First-principles data

## ScBi₂FeO₆ [R3]
DFT (PBEsol) results
hole eff. mass (directional harmonic avg.): 3.092 m₀
largest local spin magnetic moment μ_spin: 3.938 μ_B